When a two-dimensional crystal of TaWS2Se2 [Cm] (1 layer thick) is calculated with LDA (remark: doubtful: it includes the strain energy of another functional's geometry), the E_f is -0.84 eV per atom. When a neutral vacancy on the selenium sublattice (V_{Se}) in Zr3Ti3CoSe2 [P31m] (27-atom supercell, referenced to the pure elements) is calculated with MACE-MPA-0 (machine-learned potential), the formation enthalpy is 3.98 eV. When the Ca2Ag (10-10) surface [P-62m] (thickness t = 7.1 Å) is calculated with r2SCAN, the WF is 2.74 eV. We ran PBEsol on Pb4MgS3Se2 [I4mm] and found that its average volume per atom is 25.4 Å³/atom. We ran r2SCAN on Y6GeTe3Se2 [C2/m] and found that its calculated band gap is 0.00 eV. When an iron atom occupying a cobalt lattice site (Fe_{Co}) (6-fold site) in Co2Al5 [P6_3/mmc] (1 of 8 replaced) is calculated with r2SCAN, the electronic density of states near the Fermi level (within about 0.4 eV) is 0.357 states/eV per atom. We ran HSE06 on the (100) surface of LaRhAsO [P4/nmm] (6.1 Å film) (remark: doubtful: it includes the strain energy of another functional's geometry) and found that its γ_surf is 1.04 J m-2. When Sr3Al2Sn2 [Immm] is calculated with rev-vdW-DF2, the electronic density of states near the Fermi level (within about 0.2 eV) is 0.289 states/eV per atom. We ran OFR2 on UCu2As2 [P-3m1] and found that its electronic density of states near the Fermi level (within about 0.4 eV) is 0.607 states/eV per atom, its spin polarisation of the electronic states near the Fermi level is 84.80 % and its maximum spin magnetic moment on a single atom is 2.011 μ_B. When RbH2SeI [Pmma] is calculated with r2SCAN, the a is 10.14 Å, the length of lattice vector b is 5.325 Å and the cell length c is 6.253 Å. We ran MACE-MPA-0 (machine-learned potential) on LaY3Au2 [P4/mmm] and found that its average volume per atom is 27.4 Å³/atom. When the (001) surface of Pd2InSb [P21/c] (15.4 Å film) is calculated with HSE06, the electronic density of states near the Fermi level (within about 0.2 eV) is 0.282 states/eV per atom. We ran LDA on an iodine atom occupying a tellurium lattice site (I_{Te}) (4-fold site) in TaTe2Br2 [C2/m] (1 of 16 replaced) (remark: doubtful: it includes the strain energy of another functional's geometry) and found that its substitutional energy is -0.38 eV. When the (100) surface of LaAg2Al2 [P4/nmm] (13.2 Å film) is calculated with PBEsol, the γ_surf is 1.25 J m-2. When a neutral vacancy on the hydrogen sublattice (V_{H}) in BaAlSnH [P3m1] (supercell size: 36 atoms) is calculated with HSE06, the calculated occupied-unoccupied gap is 0.000 eV. We ran SCAN on the HfTiB4 (1 0 0) surface [I-4m2] (thickness t = 6.4 Å) (remark: doubtful: it includes the strain energy of another functional's geometry) and found that its γ_surf is 3.83 J m-2.